Simulation summary

## MgO, pair made of a N-for-O substitution and an O-site vacancy, charge +2, spin 1/2, about C2 symmetry, nucleus: Mg with 4 O at 1.96 to 2.09 Å and 1 N at 2.07 Å, 2.07 Å from the atom with the most spin, mean of 2 alike
PBEsol on HSE06 geometries results
remark: the isotropic part lacks core polarization
isotropic HFCC of magnesium-25: 4.27 MHz
anisotropic ²⁵Mg hyperfine coupling constant b (A∥ = a + 2b): -0.23 MHz

## quartz (SiO₂) (space group P3₂21), pair made of a Mg-for-Si substitution and interstitial Li, charge +1, spin 1, about C2 symmetry, nucleus: Mg with 4 O at 1.87 to 1.96 Å and 1 Li at 2.58 Å, part of the defect, 1.96 Å from the atom with the most spin
DD-PBE0 on HSE06 geometries results
remark: the ground state is unsure; the isotropic part lacks core polarization
isotropic HFCC of magnesium-25: 3.50 MHz
anisotropic ²⁵Mg hyperfine coupling constant b (A∥ = a + 2b): -0.12 MHz

## 4H-SiC, pair made of a Mg-for-Si substitution and interstitial F, 4H polytype, charge 0, spin 1/2, on the quasi-cubic site of Si, about Cs symmetry, nucleus: Mg with 1 F at 1.79 Å, 4 C at 2.02 to 2.29 Å and 3 Si at 2.56 to 2.64 Å, part of the defect, 2.19 Å from the atom with the most spin
r2SCAN on HSE06 geometries results
remark: the isotropic part lacks core polarization
isotropic HFCC of magnesium-25: 1.89 MHz
anisotropic ²⁵Mg hyperfine coupling constant b (A∥ = a + 2b): -2.88 MHz